Compound & System & Functional & Energy of the S = 3/2 state relative to the S = 5/2 state [kJ/mol] & Energy of the S = 1/2 state relative to the S = 5/2 state [kJ/mol] \\
\hline
gaseous Fe(C8H7F3NOS)2(OtBu) (C8H7F3NOS has SMILES Cc1nc(C=C([O-])C(F)(F)F)sc1C) & from the crystal with space group P-1, 2 formula units per primitive cell & r2SCAN on an unrelaxed geometry taken from a crystal & 99 & 139 \\